Calculated properties

trigonal Pr2O3(0001) on top of wurtz-stannite AgCd2GaS4(010)
functional: r2SCAN+rVV10
work of separation W_sep: 1.04 J/m²
shortest interatomic distance across the interface: 2.22 Å
interface dipole: -1.20 eV

cubic TiN(100) on top of half-Heusler ThNiSn(100)
functional: r2SCAN+rVV10
remark: this method failed a lab check: work of separation
work of separation W_sep: 1.79 J/m²

rhombohedral TlBiS2(10-14) on top of L-Mg2NF(001)
functional: r2SCAN+rVV10
work of separation W_sep: 0.928 J/m²
shortest interatomic distance across the interface: 2.44 Å
interface dipole: 0.666 eV

orthorhombic ZrGeTe4(010) on top of tetragonal AlGaAs2(100) [zincblende (110)], fit 3
functional: r2SCAN+rVV10
work of separation W_sep: 0.169 J/m²
shortest interatomic distance across the interface: 2.86 Å
interface dipole: -0.278 eV

cubic RuAl(110) on top of bcc V(110), fit 2
functional: r2SCAN+rVV10
work of separation W_sep: 5.75 J/m²
shortest interatomic distance across the interface: 2.47 Å
ΔΦ (film relative to the substrate): -0.149 eV

bcc Li(111) on top of rhombohedral Zr3O(0001)
functional: r2SCAN+rVV10
work of separation W_sep: 1.82 J/m²
shortest interatomic distance across the interface: 2.80 Å
ΔΦ (film relative to the substrate): -1.49 eV

P4/nmm LaOF(100) on F-43m InP(110)
functional: r2SCAN+rVV10
work of separation W_sep: 1.26 J/m²
shortest interatomic distance across the interface: 2.16 Å
interface dipole: -2.38 eV

V(110)/Ti-terminated 211 MAX-type Ti2GaC(0001) interface
functional: r2SCAN+rVV10
work of separation W_sep: 4.79 J/m²
W_adh (upper limit 2 × metal surface energy): 4.79 J/m²
Young contact angle θY: 50.3 degrees
equilibrium interface separation deq: 2.39 Å